DFT results

[HSE06 hybrid DFT] trigonal Ba₃O₉ScTi₂ (P3̄m1, No. 164) (remark: doubtful): spin polarisation in the vicinity of the Fermi level = -82.14 %
[PET-OMat-S (machine-learned potential)] monoclinic HfLiN₃Zr (C2/m, No. 12): aggregate shear-wave velocity VS = 3.065 km s⁻¹, Debye characteristic temperature from elastic data = 446.3 K
[HSE06 hybrid DFT] cubic PPtS (P2₁3, No. 198), substitutional Cl on the S site, 1 out of 16: near-Fermi-level density of states (DOS, window half-width ≈ 0.4 eV) = 0.345 states/eV per atom
[DFT (PBEsol)] hexagonal Mn(0001) (P6₃/mmc, No. 194), 5.9-Å-thick slab: workfunction = 5.2 eV; vs measured: Mn (bcc): work function 4.1 eV
[DFT (PBEsol)] monoclinic Br₅Cs₃Li₂ (Cm, No. 8), substitutional Se on the Br site (3-fold site), 1 out of 15: net magnetic moment of the simulation cell (spin only) = 1 μB, max. atomic spin moment ms = 0.500 μB
[r2SCAN meta-GGA] 4H(a)-Se₂Ta, substitutional C on the Se site (site 1 of 4), 1 out of 32 (remark: doubtful: the cells may differ in a second way, such as a distortion that only some of them made, so their differences needn't come from the stated change): near-Fermi-level density of states (DOS, window half-width ≈ 0.4 eV) = 0.522 states/eV per atom
[r2SCAN+SOC] TaWCN (P-6m2), (11-20) surface, 7.3 Å film (remark: doubtful: it includes the strain energy of another functional's geometry): surface energy = 3.3 J/m2
[DFT-LDA] YRhBi2 (P4/nmm): near-Fermi-level density of states (DOS, window half-width ≈ 0.2 eV) = 0.697 states/eV per atom
[HSE06 hybrid DFT] trigonal At₃CsK₂(112̄0) (P3̄m1, No. 164), 10.4-Å-thick slab: calculated electronic band gap = 3.7 eV
[HSE06 hybrid DFT] orthorhombic Al₂PSb (Pmc2₁, No. 26): formation enthalpy = -0.5 eV atom⁻¹
[DFT (PBEsol)] M-type GdO₄Ta(110) (C2/c, No. 15), 4.8-Å-thick slab: max. atomic spin moment ms = 6.798 μB
[r2SCAN meta-GGA] monoclinic Mg₅S₄Se₂Sr (C2, No. 5): harmonic mean of the directional hole effective masses = 0.542 m₀, E_mix (ref. SrMg₅Se₆ and SrMg₅S₆, both C2/m) = 11.09 meV atom⁻¹
[r2SCAN meta-GGA] tetragonal Ga₂S₂Te (I4₁md, No. 109), substitutional Sn on the Te site, 1 out of 6: substitution energy = 2.0 eV
[SevenNet-0 (machine-learned potential)] cubic CoFeGaRh(110) (F4̄3m, No. 216), 4.1-Å-thick slab: surface energy = 1.8 J/m2
[r2SCAN meta-GGA] orthorhombic AlIn₆Sb₇ (Imm2, No. 44), neutral native Al interstitial, relative to the pure elements, supercell of 28 atoms (remark: doubtful): ΔEf = 2.4 eV
[MS1] tetragonal Al₃FeSi₂ (I4cm, No. 108), substitutional Co on the Fe site, 1 out of 4 (remark: doubtful): substitution energy = -0.2 eV
[r2SCAN+rVV10] AlB2-type B₂Cr(112̄0) (P6/mmm, No. 191), 5.9-Å-thick slab: net spin moment = 0.1 μB/atom
[WC] orthorhombic Mg₂O₃Zn(010) (Cmmm, No. 65), 6.4-Å-thick slab: E_vac − E_CBM = 2.8 eV
[HSE06 hybrid DFT] tetragonal Al₄InP₅(100) (I4̄, No. 82), 13.1-Å-thick slab: avg. NN distance rNN = 2.383 Å, slab thickness between the outermost nuclei = 12.29 Å, shortest interatomic distance d_min = 2.331 Å
[HSE06 hybrid DFT] monoclinic La₂MgY (C2/m, No. 12) (remark: doubtful: it includes the strain energy of another functional's geometry): formation enthalpy = -0.1 eV atom⁻¹
[PET-OMat-S (machine-learned potential)] tetragonal CuGaPt₂ (P4/mmm, No. 123): elastic tensor component C44 = 70.45 GPa, isotropic Poisson ratio (VRH) = 0.339, aggregate compressional wave velocity VP = 4.270 km s⁻¹, aggregate shear-wave velocity VS = 2.106 km s⁻¹, Debye characteristic temperature from elastic data = 289.6 K
[DFT (PBEsol)] orthorhombic HfN₃Zr₅ (Cmmm, No. 65), neutral vacancy on the Hf sublattice, relative to the pure elements, supercell of 36 atoms: ΔEf = 4.2 eV
[DFT (PBEsol)] tetragonal Al₇CdIn₆Mg₂Sr₄ (P4̄2m, No. 111), pair in the far arrangement (remark: doubtful): binding energy Eb of the defect pair (negative for attraction) = 0.066 eV
[DFT (PBEsol)] tetragonal AgLaNiSi₂(100) (P4/nmm, No. 129), 8.3-Å-thick slab: near-Fermi-level density of states (DOS, window half-width ≈ 0.2 eV) = 0.631 states/eV per atom
[SOGGA] cubic MoNbW₂(110) (Fm3̄m, No. 225), 4.5-Å-thick slab (remark: doubtful: it includes the strain energy of another functional's geometry): surface energy = 3.3 J/m2
[r2SCAN meta-GGA] delafossite AlCuO₂ (R3̄m, No. 166), substitutional Zn on the Al site, 1 out of 7 (remark: doubtful): substitution energy = 4.8 eV
[DFT (PBEsol)] tetragonal AsIrOY (P4/nmm, No. 129), substitutional Pt on the Ir site, 1 out of 8: near-Fermi-level density of states (DOS, window half-width ≈ 0.4 eV) = 0.341 states/eV per atom
[rSCAN] trigonal As₂Mg₂Sr(101̄1) (P3̄m1, No. 164), 6.8-Å-thick slab: E_vac − E_CBM = 2.2 eV
[DFT (PBEsol)] tetragonal CaGe₂PdRu (I4̄m2, No. 119), substitutional In on the Pd site, 1 out of 5: substitution energy = 2.4 eV
[r2SCAN+D4] Zn2GaNO2 (Cmc21): calculated electronic band gap = 1.6 eV
[MVS] tetragonal MgNiSi(100) (P4/nmm, No. 129), 9.6-Å-thick slab: near-Fermi-level density of states (DOS, window half-width ≈ 0.2 eV) = 0.566 states/eV per atom
[HSE06 hybrid DFT] NpH2 (Fm-3m) (remark: not the ground state; doubtful: the cells may be in different spin or electronic states, so their differences needn't come from the stated change): near-Fermi-level density of states (DOS, window half-width ≈ 0.4 eV) = 0.413 states/eV per atom, spin polarisation in the vicinity of the Fermi level = 55.57 %, max. atomic spin moment ms = 2.822 μB